Q: What does transition-state theory on ωB97M-V//r2SCAN+rVV10 give for bis(cyclopentadienyl)dihydridomolybdenum adsorbed on amorphous Al$_{2}$O$_{3}$ with 7.2 OH/nm² (1.11 nm² cell, gas at 10 Pa) (remark: not checked against measurements; one patch of a glass that a learned potential made; the slab has a lower form)?
A: The log10 θ$_{eq}$ of the intact molecule at 250 °C, neglecting reactions is -2.5.